First-principles data

CoCuAg₂O₄ (P2/m, No. 10) by PBE0 -> total magnetic moment per atom 0.25 μB/atom
AuPS (Pnma, No. 62) by DFT-r2SCAN -> total magnetic moment per atom 0.00 μB/atom
Sc₃SiSe₂ (C2/c, No. 15) by r2SCAN+rVV10 -> total magnetic moment per atom 0.00 μB/atom
Pb2TmSbO6 (C2/c) by r2SCANh (remark: 4f moments left out) -> total magnetic moment per atom 0.00 μB/atom